DFT results

GGA-PBEsol gives a two-dimensional structure of SnGe₂Bi₃Sb₃Se₁₂ a formation enthalpy of -0.27 eV/atom.
GGA-PBE predicts that B2 AlNi in Pm-3m has a formation enthalpy of -0.66 eV/atom. In the lab, it shows a formation enthalpy of -120 kJ/mol (B2).